Q: What does LDA give for the (1 0 0) surface of CsPbBr3 in Cmcm (6.7 Å film)?
A: The electron affinity is 3.3 eV.

Task: estimate the HSE06 result for the (001) surface of K2TlVSe4 in I-42m (19.1 Å film).
Answer: electron affinity 4.0 eV

Task: estimate the LDA result for the (110) surface of MgVO3 in Cmcm (4.7 Å film).
Answer: electron affinity 3.9 eV

Task: estimate the TASK result for the (1 0 0) surface of Y2Sc2AlN5 in C2/m (14.1 Å film).
Answer: electron affinity 1.2 eV

Task: estimate the r²SCAN result for the (0 1 0) surface of CdZnSSe in Pm (18.1 Å film).
Answer: electron affinity 4.1 eV

Q: What does HISS give for the (11-20) surface of KNaCu2Te2 in P-3m1 (11.0 Å film)?
A: The electron affinity is 2.4 eV.

Q: What does HSE06@PBE give for the (1 1 1) surface of Mg2Si in Fm-3m (7.3 Å film)?
A: The electron affinity is 2.5 eV.

Q: What does PBEsol+D3 give for the (100) surface of Al5P2AsSb2 in Imm2 (4.1 Å film)?
A: The electron affinity is 3.6 eV.